Simulation summary

| Formula | System | Method | Result |
|---|---|---|---|
| isolated neutral Fe–Ag atom pair | lowest electronic state found, spin-unrestricted | scalar-relativistic r2SCAN | ⟨S^2⟩ at 1.3 Å separation 3.76; ⟨S^2⟩ at 1.4 Å separation 3.76; ⟨S^2⟩ at 1.5 Å separation 8.78; ⟨S^2⟩ at 1.6 Å separation 8.78; ⟨S^2⟩ at 1.8 Å separation 8.78; ⟨S^2⟩ at 2 Å separation 4.05 |
| an isolated pair of neutral Sc and Kr atoms | lowest electronic state found, spin-unrestricted | scalar-relativistic r2SCAN | ⟨S^2⟩ at 1.2 Å separation 3.76; ⟨S^2⟩ at 1.3 Å separation 0.76; ⟨S^2⟩ at 1.4 Å separation 0.76; ⟨S^2⟩ at 1.5 Å separation 0.76; ⟨S^2⟩ at 1.6 Å separation 0.77; ⟨S^2⟩ at 1.8 Å separation 0.80 |
| an isolated pair of neutral Cl and Kr atoms | lowest electronic state found, spin-unrestricted | scalar-relativistic r2SCAN | ⟨S^2⟩ at 1.1 Å separation 0.75; ⟨S^2⟩ at 1.2 Å separation 0.75; ⟨S^2⟩ at 1.3 Å separation 0.75; ⟨S^2⟩ at 1.4 Å separation 0.75; ⟨S^2⟩ at 1.5 Å separation 0.75; ⟨S^2⟩ at 1.6 Å separation 0.75 |
| isolated neutral Mn–Hg atom pair | lowest electronic state found, spin-unrestricted | scalar-relativistic r2SCAN | ⟨S^2⟩ at 0.7 Å separation 3.76; ⟨S^2⟩ at 0.8 Å separation 3.76; ⟨S^2⟩ at 0.9 Å separation 3.76; ⟨S^2⟩ at 1 Å separation 3.76; ⟨S^2⟩ at 1.1 Å separation 3.76; ⟨S^2⟩ at 1.2 Å separation 3.76 |
| an isolated pair of neutral Y and Bi atoms | lowest electronic state found, spin-unrestricted | scalar-relativistic r2SCAN | ⟨S^2⟩ at 2.4 Å separation 0.00; ⟨S^2⟩ at 2.6 Å separation 0.00 |
| isolated neutral P–Pb atom pair | lowest electronic state found, spin-unrestricted | scalar-relativistic r2SCAN | ⟨S^2⟩ at 1.3 Å separation 0.76; ⟨S^2⟩ at 1.4 Å separation 0.76; ⟨S^2⟩ at 1.5 Å separation 0.76; ⟨S^2⟩ at 1.6 Å separation 0.76; ⟨S^2⟩ at 1.8 Å separation 0.76; ⟨S^2⟩ at 2 Å separation 0.76 |
| isolated neutral S–K atom pair | lowest electronic state found, spin-unrestricted | scalar-relativistic r2SCAN | ⟨S^2⟩ at 1.6 Å separation 0.75; ⟨S^2⟩ at 1.8 Å separation 0.76; ⟨S^2⟩ at 2 Å separation 0.76; ⟨S^2⟩ at 2.2 Å separation 0.76 |
| isolated neutral Fe–Ru atom pair | lowest electronic state found, spin-unrestricted | scalar-relativistic r2SCAN | ⟨S^2⟩ at 0.6 Å separation 2.02; ⟨S^2⟩ at 0.7 Å separation 6.03; ⟨S^2⟩ at 0.8 Å separation 6.06; ⟨S^2⟩ at 0.9 Å separation 6.11; ⟨S^2⟩ at 1 Å separation 2.08; ⟨S^2⟩ at 1.1 Å separation 2.15 |
| isolated neutral Pd–Hf atom pair | lowest electronic state found, spin-unrestricted | scalar-relativistic r2SCAN | ⟨S^2⟩ at 0.35 Å separation 0.00; ⟨S^2⟩ at 0.4 Å separation 0.65; ⟨S^2⟩ at 0.45 Å separation 6.01; ⟨S^2⟩ at 0.5 Å separation 6.01; ⟨S^2⟩ at 0.6 Å separation 6.00; ⟨S^2⟩ at 0.7 Å separation 6.00 |
| isolated neutral Zr–La atom pair | lowest electronic state found, spin-unrestricted | scalar-relativistic r2SCAN | ⟨S^2⟩ at 2.4 Å separation 1.09 |
| isolated neutral Ne–Hf atom pair | lowest electronic state found, spin-unrestricted | scalar-relativistic r2SCAN | ⟨S^2⟩ at 2 Å separation 2.18; ⟨S^2⟩ at 2.2 Å separation 2.17; ⟨S^2⟩ at 2.4 Å separation 2.10; ⟨S^2⟩ at 2.6 Å separation 2.11; ⟨S^2⟩ at 2.8 Å separation 2.12; ⟨S^2⟩ at 3 Å separation 2.02 |
| isolated neutral H–Ar atom pair | lowest electronic state found, spin-unrestricted | scalar-relativistic r2SCAN | ⟨S^2⟩ at 1.2 Å separation 0.75; ⟨S^2⟩ at 1.3 Å separation 0.75; ⟨S^2⟩ at 1.4 Å separation 0.75; ⟨S^2⟩ at 1.5 Å separation 0.75; ⟨S^2⟩ at 1.6 Å separation 0.75; ⟨S^2⟩ at 1.8 Å separation 0.75 |
| isolated neutral Mn–Lu atom pair | lowest electronic state found, spin-unrestricted | scalar-relativistic r2SCAN | ⟨S^2⟩ at 0.3 Å separation 2.02; ⟨S^2⟩ at 0.35 Å separation 2.01; ⟨S^2⟩ at 0.4 Å separation 0.00; ⟨S^2⟩ at 0.45 Å separation 0.00; ⟨S^2⟩ at 0.5 Å separation 0.00; ⟨S^2⟩ at 0.6 Å separation 0.00 |
| isolated neutral Na–In atom pair | lowest electronic state found, spin-unrestricted | scalar-relativistic r2SCAN | ⟨S^2⟩ at 0.5 Å separation 0.00; ⟨S^2⟩ at 0.6 Å separation 0.00; ⟨S^2⟩ at 0.7 Å separation 0.00; ⟨S^2⟩ at 0.8 Å separation 0.00; ⟨S^2⟩ at 0.9 Å separation 6.00; ⟨S^2⟩ at 1 Å separation 2.06 |
| isolated neutral Nb–Tc atom pair | lowest electronic state found, spin-unrestricted | scalar-relativistic r2SCAN | ⟨S^2⟩ at 1.3 Å separation 0.40; ⟨S^2⟩ at 1.4 Å separation 0.40; ⟨S^2⟩ at 1.5 Å separation 0.34; ⟨S^2⟩ at 1.6 Å separation 0.24; ⟨S^2⟩ at 1.8 Å separation 0.20; ⟨S^2⟩ at 2 Å separation 1.49 |
| an isolated pair of neutral Se and Rb atoms | lowest electronic state found, spin-unrestricted | scalar-relativistic r2SCAN | ⟨S^2⟩ at 1.3 Å separation 0.75; ⟨S^2⟩ at 1.4 Å separation 0.75; ⟨S^2⟩ at 1.5 Å separation 0.75; ⟨S^2⟩ at 1.6 Å separation 0.75; ⟨S^2⟩ at 1.8 Å separation 0.75; ⟨S^2⟩ at 2 Å separation 0.75 |
| isolated neutral Ge–Hg atom pair | lowest electronic state found, spin-unrestricted | scalar-relativistic r2SCAN | ⟨S^2⟩ at 0.35 Å separation 2.46; ⟨S^2⟩ at 0.4 Å separation 0.00; ⟨S^2⟩ at 0.45 Å separation 0.00; ⟨S^2⟩ at 0.5 Å separation 0.00; ⟨S^2⟩ at 0.6 Å separation 0.00; ⟨S^2⟩ at 0.7 Å separation 0.00 |
| isolated neutral Ar–Zr atom pair | lowest electronic state found, spin-unrestricted | scalar-relativistic r2SCAN | ⟨S^2⟩ at 0.6 Å separation 2.00; ⟨S^2⟩ at 0.7 Å separation 2.00; ⟨S^2⟩ at 0.8 Å separation 2.01; ⟨S^2⟩ at 0.9 Å separation 2.01; ⟨S^2⟩ at 1 Å separation 2.00; ⟨S^2⟩ at 1.1 Å separation 6.01 |
| isolated neutral Al–K atom pair | lowest electronic state found, spin-unrestricted | scalar-relativistic r2SCAN | ⟨S^2⟩ at 2.6 Å separation 2.02; ⟨S^2⟩ at 2.8 Å separation 2.01 |
| isolated neutral In–I atom pair | lowest electronic state found, spin-unrestricted | scalar-relativistic r2SCAN | ⟨S^2⟩ at 1.4 Å separation 0.00; ⟨S^2⟩ at 1.5 Å separation 0.00; ⟨S^2⟩ at 1.6 Å separation 0.00; ⟨S^2⟩ at 1.8 Å separation 0.00; ⟨S^2⟩ at 2 Å separation 0.00; ⟨S^2⟩ at 2.2 Å separation 0.00 |
| isolated neutral Sc–Y atom pair | lowest electronic state found, spin-unrestricted | scalar-relativistic r2SCAN | ⟨S^2⟩ at 0.25 Å separation 2.01; ⟨S^2⟩ at 0.3 Å separation 6.00; ⟨S^2⟩ at 0.35 Å separation 2.08; ⟨S^2⟩ at 0.4 Å separation 2.07; ⟨S^2⟩ at 0.45 Å separation 2.06; ⟨S^2⟩ at 0.5 Å separation 2.06 |
| isolated neutral In–La atom pair | lowest electronic state found, spin-unrestricted | scalar-relativistic r2SCAN | ⟨S^2⟩ at 0.35 Å separation 0.00; ⟨S^2⟩ at 0.4 Å separation 0.00; ⟨S^2⟩ at 0.45 Å separation 0.00; ⟨S^2⟩ at 0.5 Å separation 0.00; ⟨S^2⟩ at 0.6 Å separation 3.01; ⟨S^2⟩ at 0.7 Å separation 2.01 |
| isolated neutral Zn–La atom pair | lowest electronic state found, spin-unrestricted | scalar-relativistic r2SCAN | ⟨S^2⟩ at 2.2 Å separation 3.76; ⟨S^2⟩ at 2.4 Å separation 3.76; ⟨S^2⟩ at 2.6 Å separation 3.76 |
| isolated neutral Ar–Zn atom pair | lowest electronic state found, spin-unrestricted | scalar-relativistic r2SCAN | ⟨S^2⟩ at 3 Å separation 0.00; ⟨S^2⟩ at 3.25 Å separation 0.00; ⟨S^2⟩ at 3.5 Å separation 0.00 |